Simulation summary

We ran DD-PBE0 on HSE06 geometries on a Ta interstitial in diamond cubic Si (charge +1, spin 1, about C3v symmetry, nucleus: Si with 4 Si at 2.34 to 2.46 Å and 1 Ta at 2.81 Å, 2.81 Å from the atom with the most spin, mean of 3 alike) (remark: the ground state is unsure; sensitive to the k-mesh; the isotropic part lacks core polarization) and found that its isotropic hyperfine constant a(²⁹Si) is 1.29 MHz and its anisotropic ²⁹Si hyperfine constant b (A∥ = a + 2b) is -2.17 MHz.